compound  space group  system  theory  remark  result
AgAlS4Sn  I-4  on the lattice of AgAlSnSe4  r2SCAN  -  computed bandgap 1.74 eV
HfMoS8Sn2  C2/m  +1.5% biaxial strain in the (010) plane  r2SCAN  -  density of states within about 0.4 eV of the Fermi energy 0.434 states/eV per atom; energy relative to the unstrained structure 2.915 meV atom⁻¹; mean in-plane normal stress in the tension-positive convention 1.367 GPa
NiSiZr  P63mc  -  r2SCAN  -  atomic volume 15.2 Å^3/atom
In3GaP2Sb2  C2  +2% biaxial strain in the (100) plane  r2SCAN  without LO-TO splitting  highest optical phonon frequency at Γ 322 cm-1
PbSe2Sr  R-3m  -  r2SCAN  -  ΔEf -1.51 eV/atom
Hf3Se5SnTe3  P3m1  -  MS2  doubtful: it includes the strain energy of another functional's geometry  ΔEf -0.94 eV/atom
Co5Nb  P-62m  -  LDA (VWN)  -  density of states within about 0.2 eV of the Fermi energy 1.234 states/eV per atom; electron spin polarization in an energy window around EF -10.71 %; maximum local spin moment 0.857 Bohr magnetons
Au2SbSn  R-3m  -0.75% biaxial strain in the (11-20) plane  r²SCAN+rVV10  -  computed bandgap 0.00 eV